Computed values

Crystal; Method; Remark; Energy of a P-421m polymorph relative to this structure [eV atom⁻¹]; Energy of a Pbcn polymorph relative to this structure [eV atom⁻¹]
triclinic WO3; rev-vdW-DF2; has imaginary modes; 0.006; 0.001